First-principles data

When the reaction Mg(NH2)* + Cl* + NH3(g) → Mg(NH2)2* + HCl(g) at a top Mg atom (originally bonded to 5 Cl) on MgCl<sub>2</sub>(10-14) (1.56 nm^2 surface supercell) is calculated with RPBE//r²SCAN+rVV10 (remark: not checked against measurements), the ligand uptake energy (negative = exothermic) is 0.99 eV. When rutile TiO2 with 1 Al for Ti and 1 F for O in 8 formula units (lowest arrangement found, (101) film clamped to the lattice of MoO2, space group P1) is calculated with HSE06 on r²SCAN+rVV10 geometries (remark: not checked against measurements; for one orientation of the dopants), the calculated E<sub>g</sub> is 3.81 eV. When NH<sub>3</sub>* → NH<sub>2</sub>* + H* on Rh(111) precovered with 6.0 N/nm² (cell cross-section 1.01 nm^2) is calculated with r²SCAN+rVV10//rev-vdW-DF2 (remark: the same calculation in rev-vdW-DF2 missed its lab check on clean surfaces' barriers; the layer has a lower arrangement that the search missed; the slab's lower magnetic state isn't used), the activation energy from the adsorbed reactant is 1.89 eV, the E<sub>TS</sub> − E(gas-phase reactant) is 0.34 eV and the transition-state destabilisation relative to the clean surface, both energies referenced to the gas (positive = less stable) is 0.23 eV. We ran a collision-limit estimate on PBE0-D3(BJ) on the gas-phase reaction Pd(dmp)2 → Pd(dmp) + dmp (dmp: 3-dimethylaminopropyl) (remark: not checked against measurements) and found that its log10 of an upper bound on the high-pressure rate constant in s⁻¹ at 200 °C is -13.0, its log10 of an upper bound on the high-pressure rate constant in s⁻¹ at 300 °C is -6.7 and its log10 of an upper bound on the high-pressure rate constant in s⁻¹ at 400 °C is -2.3.